DFT results

TiSnPt10P2 (I4/mmm) was studied in PET-MAD-S 1.6 (machine-learned potential), where its lowest optical phonon frequency at Γ (imaginary shown as negative) equals 58.41 1/cm. ScCrMo4 (C2/m) was studied in PET-OMat-S (machine-learned potential), where its lowest optical phonon frequency at Γ (imaginary shown as negative) equals 135.3 1/cm. Cu2Mo2O7 (P-1) was studied in PBE0-1/3, where its lowest optical phonon frequency at Γ (imaginary shown as negative) equals 31.35 1/cm. Nb5Sn (Cmmm) was studied in DFT-PBEsol, where its lowest optical phonon frequency at Γ (imaginary shown as negative) equals 89.72 1/cm. Within DFT-PBEsol, Mo4ZrN4 (I4/m) is found to have a lowest optical phonon frequency at Γ (imaginary shown as negative) of -68.41 1/cm. Within PET-OMat-S (machine-learned potential), Ni3Au4 (I4/mmm) is found to have a lowest optical phonon frequency at Γ (imaginary shown as negative) of 44.24 1/cm. Within DFT-PBEsol, MnPd2Al (I4/mmm) is found to have a lowest optical phonon frequency at Γ (imaginary shown as negative) of 100.2 1/cm. ReFe2Si (Fm-3m) was studied in PET-OMat-S (machine-learned potential), where its lowest optical phonon frequency at Γ (imaginary shown as negative) equals 155.6 1/cm. Within PET-OMat-S (machine-learned potential), Ta4Mn (I4/m) is found to have a lowest optical phonon frequency at Γ (imaginary shown as negative) of 110.0 1/cm. GaBiSe2Te (P3m1) was studied in rev-vdW-DF2, where its lowest optical phonon frequency at Γ (imaginary shown as negative) equals 24.63 1/cm. CsGaTe2 (Ama2) was studied in DFT-PBEsol, where its lowest optical phonon frequency at Γ (imaginary shown as negative) equals 19.03 1/cm. Within PET-MAD-S 1.6 (machine-learned potential), Lu6Te2S (C2/m) is found to have a lowest optical phonon frequency at Γ (imaginary shown as negative) of 39.85 1/cm. Within PBEsol+U+D4, Zn2SeO (P-4m2) is found to have a lowest optical phonon frequency at Γ (imaginary shown as negative) of 51.00 1/cm. Within DFT-PBEsol, tin dioxide (SnO2) (I-42d) is found to have a lowest optical phonon frequency at Γ (imaginary shown as negative) of 109.4 1/cm, an average electronic part of the relative permittivity of 3.028, a mean long-wavelength refractive index of 1.740 and an optical birefringence (extraordinary minus ordinary) of 0.001. Measurements on SnO2 (P42/mnm) find a refractive index of 1.997 (at 589 nm). Measurements on SnO2 (cassiterite (tetragonal), P42/mnm) find a size of the birefringence of 0.096. Measurements on SnO2 (rutile, P42/mnm) find an electronic permittivity of 3.9. Within MACE-MPA-0 (machine-learned potential), CoIr2Pd2 (I4/mmm) is found to have a lowest optical phonon frequency at Γ (imaginary shown as negative) of 82.96 1/cm. Within DFT-PBEsol, Y6In3O2 (I4/mmm) is found to have a lowest optical phonon frequency at Γ (imaginary shown as negative) of 47.45 1/cm. AlB2-type vanadium diboride (P6/mmm) ((0001) plane strained biaxially by -0.8%) was studied in PET-OMat-S (machine-learned potential), where its lowest optical phonon frequency at Γ (imaginary shown as negative) equals 464.3 1/cm. Within PET-OMat-S (machine-learned potential), Cu2CoGeTe4 (I-42m) (remark: not the ground state) is found to have a lowest optical phonon frequency at Γ (imaginary shown as negative) of 48.90 1/cm. C14H16Ag2N6O8 (P-1) (under 2 GPa pressure) was studied in r²SCAN+D3(BJ), where its lowest optical phonon frequency at Γ (imaginary shown as negative) equals 45.06 1/cm. ZrPt4Au4 (I4/mmm) was studied in PET-OMat-S (machine-learned potential), where its lowest optical phonon frequency at Γ (imaginary shown as negative) equals 75.44 1/cm. AgNi2IO6 (R3) was studied in DFT-PBEsol (remark: not the ground state), where its lowest optical phonon frequency at Γ (imaginary shown as negative) equals 87.70 1/cm. LiRhSe2 (P-3m1) was studied in DFT-PBEsol, where its lowest optical phonon frequency at Γ (imaginary shown as negative) equals 182.3 1/cm. Within DFT-PBEsol, Sr4Sn3O10 (I4/mmm) is found to have a lowest optical phonon frequency at Γ (imaginary shown as negative) of 53.44 1/cm. C18H16N2O4 (P-1) (under 4.5 GPa pressure) was studied in rVV10, where its lowest optical phonon frequency at Γ (imaginary shown as negative) equals 78.93 1/cm.